compound & space group & case & method & result \\
\hline
C₂SiTa & P3m1 & point defect Sc_{Ta} (site 1 of 4), 1 in 12 & MACE-MPA-0 (machine-learned potential) & energy of substitution -0.5 eV \\
Cd₂Te₃Zn & Cm & point defect Ag_{Cd}, 1 in 10 & r2SCAN meta-GGA & theoretical largest eigenvalue gap in the neighborhood of the Fermi level 1.224 eV; theoretical energy of the lowest unoccupied state relative to the highest occupied state 0.000 eV \\
InNi₂Sb & Pmn2₁ & (100) facet, 3.8 Å film & DFT-LDA & vacuum work function 4.4 eV \\
NaCl-type tin monophosphide & - & point defect Sb_{Sn}, 1 in 16 & r2SCAN+D3(BJ)-ATM+SOC & electronic density of states near the Fermi level (within about 0.4 eV) 0.315 states/eV per atom \\